DFT results

1. K2LiVO4 (space group No. 12): r²SCAN K a-axis RMS displacement at 298 K 0.138 Å, K rms displacement from equilibrium along b, ⟨u_b²⟩^(1/2), at 298 K 0.146 Å, root mean square atomic displacement (K, ∥ c, 298 K) 0.121 Å, Li a-axis RMS displacement at 298 K 0.129 Å, Li rms displacement from equilibrium along b, ⟨u_b²⟩^(1/2), at 298 K 0.111 Å, root mean square atomic displacement (Li, ∥ c, 298 K) 0.122 Å
2. NdSbO4 (neodymium orthoantimonate) (space group No. 14): r²SCAN Nd a-axis RMS displacement at 298 K 0.084 Å, Nd rms displacement from equilibrium along b, ⟨u_b²⟩^(1/2), at 298 K 0.067 Å, root mean square atomic displacement (Nd, ∥ c, 298 K) 0.060 Å, Sb a-axis RMS displacement at 298 K 0.058 Å, Sb rms displacement from equilibrium along b, ⟨u_b²⟩^(1/2), at 298 K 0.058 Å, root mean square atomic displacement (Sb, ∥ c, 298 K) 0.052 Å
3. LiSr3NbO6 (space group No. 167): r²SCAN root mean square atomic displacement (O, ∥ c, 298 K) 0.110 Å, u_rms of O perpendicular to c at 298 K 0.104 Å
4. CaMoN3 (space group No. 12): r²SCAN N a-axis RMS displacement at 298 K 0.087 Å, N rms displacement from equilibrium along b, ⟨u_b²⟩^(1/2), at 298 K 0.087 Å, root mean square atomic displacement (N, ∥ c, 298 K) 0.081 Å
5. alpha-MnMoO4-type chromium vanadate: r2SCAN+U O a-axis RMS displacement at 298 K 0.092 Å, O rms displacement from equilibrium along b, ⟨u_b²⟩^(1/2), at 298 K 0.094 Å, root mean square atomic displacement (O, ∥ c, 298 K) 0.089 Å
6. Sr4CrMoO8 (space group No. 12): r2SCAN+U Mo a-axis RMS displacement at 298 K 0.051 Å, Mo rms displacement from equilibrium along b, ⟨u_b²⟩^(1/2), at 298 K 0.059 Å, root mean square atomic displacement (Mo, ∥ c, 298 K) 0.051 Å, O a-axis RMS displacement at 298 K 0.088 Å, O rms displacement from equilibrium along b, ⟨u_b²⟩^(1/2), at 298 K 0.083 Å, root mean square atomic displacement (O, ∥ c, 298 K) 0.088 Å
7. Cu2HgSiTe2Se2 (space group No. 5): r2SCAN+rVV10 Se a-axis RMS displacement at 298 K 0.103 Å, Se rms displacement from equilibrium along b, ⟨u_b²⟩^(1/2), at 298 K 0.110 Å, root mean square atomic displacement (Se, ∥ c, 298 K) 0.107 Å
8. monazite-type bismuth phosphate: r²SCAN Bi a-axis RMS displacement at 298 K 0.086 Å, Bi rms displacement from equilibrium along b, ⟨u_b²⟩^(1/2), at 298 K 0.089 Å, root mean square atomic displacement (Bi, ∥ c, 298 K) 0.097 Å, P a-axis RMS displacement at 298 K 0.067 Å, P rms displacement from equilibrium along b, ⟨u_b²⟩^(1/2), at 298 K 0.070 Å, root mean square atomic displacement (P, ∥ c, 298 K) 0.069 Å